First-principles data

According to transition-state theory on r2SCAN-D4//PBE0-D3(BJ), the gas-phase reaction AlH2(nPr) → AlH3 + propene (remark: not checked against measurements; the saddle lies below the separated products) has a common logarithm of the unimolecular rate coefficient in the high-pressure limit (s⁻¹), 200 °C of 2.8, a common logarithm of the unimolecular rate coefficient in the high-pressure limit (s⁻¹), 300 °C of 4.5 and a common logarithm of the unimolecular rate coefficient in the high-pressure limit (s⁻¹), 400 °C of 5.8. According to transition-state theory on r2SCAN-D4//PBE0-D3(BJ), the gas-phase reaction SbH2(vinyl) → SbH3 + C2H2 (remark: not checked against measurements; the program warned about an electronic state) has a common logarithm of the unimolecular rate coefficient in the high-pressure limit (s⁻¹), 200 °C of -17.5, a common logarithm of the unimolecular rate coefficient in the high-pressure limit (s⁻¹), 300 °C of -12.0 and a common logarithm of the unimolecular rate coefficient in the high-pressure limit (s⁻¹), 400 °C of -8.0. At the transition-state theory on r2SCAN-D4//PBE0-D3(BJ) level, the gas-phase reaction SiH3(OEt) → SiH2 + EtOH (remark: not checked against measurements; the saddle lies below the separated products) shows a common logarithm of the unimolecular rate coefficient in the high-pressure limit (s⁻¹), 200 °C of -19.8, a common logarithm of the unimolecular rate coefficient in the high-pressure limit (s⁻¹), 300 °C of -14.0 and a common logarithm of the unimolecular rate coefficient in the high-pressure limit (s⁻¹), 400 °C of -9.8. According to transition-state theory on PBE0-D3(BJ), the gas-phase reaction Cu(OiPr) → CuH + Me2CO (remark: not checked against measurements) has a common logarithm of the unimolecular rate coefficient in the high-pressure limit (s⁻¹), 200 °C of 2.0, a common logarithm of the unimolecular rate coefficient in the high-pressure limit (s⁻¹), 300 °C of 4.0 and a common logarithm of the unimolecular rate coefficient in the high-pressure limit (s⁻¹), 400 °C of 5.4. According to transition-state theory on ωB97M-V//PBE0-D3(BJ), the gas-phase reaction Te(OtBu)2 → Te(OH)(OtBu) + Me2C=CH2 (remark: not checked against measurements) has a common logarithm of the unimolecular rate coefficient in the high-pressure limit (s⁻¹), 200 °C of -10.8, a common logarithm of the unimolecular rate coefficient in the high-pressure limit (s⁻¹), 300 °C of -6.4 and a common logarithm of the unimolecular rate coefficient in the high-pressure limit (s⁻¹), 400 °C of -3.4. According to transition-state theory on CCSD(T)//PBE0-D3(BJ), the gas-phase reaction HfCl3(NEt2) → HfCl3(NHEt) + C2H4 (remark: not checked against measurements) has a common logarithm of the unimolecular rate coefficient in the high-pressure limit (s⁻¹), 200 °C of -23.0, a common logarithm of the unimolecular rate coefficient in the high-pressure limit (s⁻¹), 300 °C of -16.7 and a common logarithm of the unimolecular rate coefficient in the high-pressure limit (s⁻¹), 400 °C of -12.2. At the transition-state theory on ωB97M(2)//PBE0-D3(BJ) level, the gas-phase reaction Ba(NMe2)2 → BaH(NMe2) + MeN=CH2 (remark: not checked against measurements; the saddle lies below the separated products) shows a common logarithm of the unimolecular rate coefficient in the high-pressure limit (s⁻¹), 200 °C of 0.0, a common logarithm of the unimolecular rate coefficient in the high-pressure limit (s⁻¹), 300 °C of 3.4 and a common logarithm of the unimolecular rate coefficient in the high-pressure limit (s⁻¹), 400 °C of 5.4. At the transition-state theory on PBE0-D3(BJ) level, the gas-phase reaction Te(NEtMe)2 → Te(NHMe)(NEtMe) + C2H4 (remark: not checked against measurements) shows a common logarithm of the unimolecular rate coefficient in the high-pressure limit (s⁻¹), 200 °C of -15.0, a common logarithm of the unimolecular rate coefficient in the high-pressure limit (s⁻¹), 300 °C of -10.0 and a common logarithm of the unimolecular rate coefficient in the high-pressure limit (s⁻¹), 400 °C of -6.5.